Calculated properties

Ti2CN (space group I41/amd), vacancy-mediated Os diffusion, alloy with ordered site occupancy, diffusing atom at a Ti lattice site, forming a pair with a missing Ti atom
functional: optB86b-vdW on r2SCAN geometries
remark: not checked against measurements; activation energies built on it missed their lab check
migration barrier (along [100]): 4.25 eV
upper bound on the migration barrier (in all three dimensions): 4.37 eV
top of the highest hop in which the guest moves (above the lowest guest-vacancy pair): 3.80 eV

out-diffusion of phosphorus at the (111) face of palladium, 1.7 P nm⁻², initial state: lowest-energy site 2.15–4.3 Å deep, final state: lowest-energy site ≤ 2.15 Å deep
functional: r2SCAN+rVV10 on rescaled rev-vdW-DF2 geometries
remark: not checked against measurements
overall barrier (without zero-point energy): 2.40 eV

(CH3)2NNH2* → N(CH3)2* + NH2* on ruthenium(0001) with a preadsorbed acac layer of 2.5 acac per nm², 1.59 nm² cell, acac: acetylacetonate
functional: optB88-vdW//rev-vdW-DF2
remark: the same calculation in rev-vdW-DF2 missed its lab check on clean surfaces' barriers; the clean surface's cell may differ in width
energy of the transition state less that on the clean surface, both relative to the gas: 0.57 eV

the reaction Zr(CH3O)(MeCp)2(CH3)* → Zr(CH3O)(MeCp)2(CH2)* + H* on Si-terminated ZrSi2(021) (axes c < a < b)
functional: r2SCAN+rVV10//rev-vdW-DF2
remark: the same calculation in rev-vdW-DF2 missed its lab check
activation barrier from the adsorbed reactant: 0.85 eV
energy of the transition state relative to the gas-phase reactant: -0.78 eV

monoclinic P21/c Hf0.5Zr0.5O2 with 12.5% cation-site Eu doping and 3.12% of O sites vacant for charge compensation, 0 GPa, Hf14Zr14Eu4O62 quasirandom supercell, single configuration
functional: r2SCAN+rVV10
remark: not checked against measurements
mean optical permittivity: 4.62

threefold-coordinated Ge atom with one dangling bond and three Ge neighbours, near the interface between Al2O3 and Ge(001), 0.7 Å into the Ge from interface 1, the upper (001) face of Ge against Al2O3, total charge 0, reaction: Ge• + NH3 → Ge-NH2 + H
functional: r2SCAN+rVV10 + transition-state theory with a kT/h prefactor
remark: one path at one site in one model; the bonds that change differ from those named; the released atom ends up bonded, not free; a carrier stays in the bands, so the reacting atoms have another charge; not checked against measurements
log10 of the zero-point-corrected forward rate per second (at 125 °C): -2.8
log10 of the zero-point-corrected forward rate per second (at 400 °C): 3.9
log10 of the zero-point-corrected reverse rate per second (at 125 °C): -8.1
log10 of the zero-point-corrected reverse rate per second (at 400 °C): 0.7

a free-standing (-111) film of 6 cation layers cut from monoclinic (P21/c) HfO2, with 2 H2O taken up on each face, doped with 2 Y for Hf and 1 O vacancy per 44 Å² cell, dopants in the second cation layer
functional: one-shot HSE06 on r2SCAN+rVV10 orbitals and geometries
remark: not checked against measurements; sensitive to the arrangement of H; the k-mesh can miss a band edge
ionisation energy (face near the dopants): 7.16 eV
ionisation energy (far face): 7.24 eV
electron affinity (face near the dopants): 1.37 eV
electron affinity (far face): 1.46 eV
theoretical band gap (counting any surface states): 5.8 eV

tetragonal (P42/nmc) HfO2 with Sc on 12.5% of the cation sites and compensating vacancies on 3.12% of the O sites, clamped to the polar phase's (111) plane at -2% biaxial strain, in its own lowest orientation, one quasi-random Hf28Sc4O62 cell
functional: PBEsol
remark: the same calculation in r2SCAN+rVV10 missed its lab check; the tetragonal cell is distorted, and is tetragonal only on average
energy relative to the polar Pca21 film: -8.6 meV per formula unit

non-crystalline In–Ga–Zn oxide with [In]:[Ga]:[Zn] = 5:1:6, O atom (bonded to 1 In and 3 Zn at 1.93 to 2.20 Å), sample 7, generated by quenching, no defect introduced
functional: r2SCAN
remark: such values missed their lab check; a learned potential made the glass
quadrupole coupling C_Q of ¹⁷O: 2.33 MHz
field-gradient asymmetry η: 0.69

bond-breaking step Si2H6* → SiH3SiH2* + H* on bromine-precovered molybdenum (110), 3.6 Br nm⁻², 1.12 nm² surface supercell
functional: harmonic transition-state theory on RPBE//rev-vdW-DF2
remark: an adsorbate has partly split; it may split as it lands; may be too fast, as any rise to the separated fragments isn't counted; a reactant or product has no intact minimum; further bonds break past the saddle
log10 of the forward rate constant in s⁻¹ (200 °C): 13.0
log10 of the forward rate constant in s⁻¹ (300 °C): 13.1
log10 of the forward rate constant in s⁻¹ (400 °C): 13.1

the gas-phase reaction MoCp2 + cyclo[NHSiH2NHSiH2] → MoH(cyclo[NSiH2NHSiH2])Cp2, second reactant: a molecular model of a silazane ring of two Si; surface modeled: silicon nitride
functional: PW6B95-D3(BJ)//ωB97X-D3(BJ)
remark: not checked against measurements; a structure keeps a stray imaginary mode
activation enthalpy at 298 K (from separated reactants, singlet path): 21.6 kJ/mol

bare β-Ga2O3(010), ligand transfer O* + NbCl5 → O-NbCl4* + Cl*, which hands Cl to a top Ga atom (originally bonded to 3 O), 1.37 nm² cell
functional: r2SCAN+rVV10
remark: the surface is metastable, as it has a lower form
Bader charge of the reacting Ga atom at the transition state: 1.89 e
Bader charge of the reacting O atom at the transition state: -1.18 e
Bader charge of the reacting Nb atom at the transition state: 2.52 e
Bader charge of the reacting Cl atom at the transition state: -0.56 e

amorphous In-Zn oxide (In:Zn = 1:1), O atom (bonded to 1 In and 3 Zn; 3.05 Å from the defect) at interstitial H (charge -1; as H on metal; nearest metals Zn at 1.6 Å, In at 2.0 Å, In at 2.7 Å, Zn at 2.7 Å and Zn at 2.8 Å)
functional: r2SCAN
remark: not checked against measurements; a learned potential made the glass; usually not the lowest form at this charge; includes a lasting rearrangement of the glass; without the cell's charged background, about 0.2 eV higher per unit of positive charge; with the core hole its sign may differ
initial-state O 1s binding-energy shift (relative to its element's mean in the defect-free film): -0.28 eV
initial-state O 1s binding-energy shift (relative to the same atom without the defect): 0.03 eV

non-crystalline In–Ga–Zn oxide with [In]:[Ga]:[Zn] = 1:3:6, O atom (bonded to 2 Ga and 1 Zn; 3.47 Å from the defect) at interstitial H (charge -1; as H on metal; nearest metals Ga at 1.6 Å, Ga at 2.0 Å, Ga at 2.9 Å, In at 3.0 Å and Zn at 3.3 Å)
functional: HSE06 on r2SCAN geometries
remark: such values missed their lab check; a learned potential made the glass; usually not the lowest form at this charge
quadrupole coupling C_Q of ¹⁷O: 5.98 MHz

bare Si(100) p(2x2) slab with tilted dimers, one impact of a neutral 35 eV Ar atom, 0° incidence, aimed 0.1 Å from the midpoint of the widest opening between the uppermost atoms, line of flight 2.00 Å from a Si atom lying 1.4 Å beneath the top and 0.10 Å from another Si atom lying 2.7 Å beneath the top, T_slab = 0 K, at the force maximum on the projectile
functional: r2SCAN
remark: not checked against measurements; one trajectory, not a mean
potential energy (relative to the slab at rest and the projectile far away): 17.90 eV

SiH3Cl/Si-terminated NbSi2(10-12) with an Br precoverage of 6.5 nm⁻², 1.53 nm² surface supercell
functional: optB88-vdW//rev-vdW-DF2
remark: the same calculation in rev-vdW-DF2 missed its lab check on clean surfaces; the surface itself rearranges; an adsorbed state may be short-lived; it binds differently on the clean surface
change in adsorption energy from the clean surface (positive if weaker): 0.46 eV